{"formula": "In2LiNaSe4", "sg": "I-4", "xc": "DFT-PBEsol", "bulk modulus [GPa]": 31}
{"formula": "Ti2BaKO6", "sg": "Pmm2", "xc": "MACE-MPA-0 (machine-learned potential)", "bulk modulus [GPa]": 102}
{"formula": "HgAlTeBr", "sg": "P3m1", "xc": "DFT-PBEsol", "bulk modulus [GPa]": 13}
{"formula": "CuSn2Sb", "sg": "R-3m", "xc": "DFT-PBEsol", "bulk modulus [GPa]": 68}
{"formula": "LaCa2Ba", "sg": "P4/mmm", "xc": "DFT-PBEsol", "bulk modulus [GPa]": 17}
{"formula": "GaPd2Ta", "sg": "P4/mmm", "xc": "DFT-PBEsol", "bulk modulus [GPa]": 199}
{"formula": "ScPdCuZn", "sg": "F-43m", "xc": "MACE-MPA-0 (machine-learned potential)", "bulk modulus [GPa]": 95}
{"formula": "NiV3Ta2", "sg": "R-3m", "xc": "PET-OMat-S (machine-learned potential)", "bulk modulus [GPa]": 186}
{"formula": "TiPtZn", "sg": "P4mm", "xc": "PET-OMat-S (machine-learned potential)", "bulk modulus [GPa]": 136}
{"formula": "GaCaBa", "sg": "I4mm", "xc": "PET-OMAD-S (machine-learned potential)", "bulk modulus [GPa]": 20}
{"formula": "NbTiC", "sg": "R-3m", "xc": "SevenNet-0 (machine-learned potential)", "bulk modulus [GPa]": 144}
{"formula": "Ni3RhLu2", "sg": "R-3m", "xc": "DFT-PBEsol", "bulk modulus [GPa]": 156}
{"formula": "ScY3O", "sg": "Pm-3m", "xc": "DFT-r2SCAN", "bulk modulus [GPa]": 68}
{"formula": "L12 ZrIr3", "sg": "Pm-3m", "xc": "DFT-PBEsol", "bulk modulus [GPa]": 298}
{"formula": "GeGaSbSe", "sg": "P3m1", "xc": "rVV10", "bulk modulus [GPa]": 32}
{"formula": "ordered Rb2S0.5Se0.5", "sg": "R-3m", "xc": "PET-OMAD-S (machine-learned potential)", "bulk modulus [GPa]": 16}